* the aqueous oxidation of the Si-Si bond of SiH2F-SiH3 (a cluster model of silicon) by H2SO5, 3 further explicit waters, etchant at 1 mol/L, its parts already together, multistep oxidation: PBE0-D3(BJ)/SMD//B3LYP-D4 (remark: this method missed its lab check) Gibbs free energy of the reactant complex relative to the separated reactants at 25 °C 27.5 kJ/mol, free energy of TS1 (Si–O formation with H transfer) relative to the isolated reactants at 25 °C 81.0 kJ/mol, G(adduct intermediate) − G(separated reactants) at 25 °C 64.7 kJ/mol, Gibbs free energy of TS2 (Si–O bond formation, Si–Si and O–O bond cleavage, 2 H transfers) relative to the separated reactants at 25 °C 78.1 kJ/mol, product-complex free energy at 25 °C, referenced to the free reactants -488.7 kJ/mol